| formula | case | method | bond length from Ge to F [Å] | bond length from Ge to hydroxide [Å] | bond length from Ge to water [Å] |
|---|---|---|---|---|---|
| [GeF(OH)₃(H₂O)] in water | trigonal bipyramidal, spin multiplicity 1 | B3LYP-D4/C-PCM with no outer waters | 1.814 | 1.784 | 2.150 |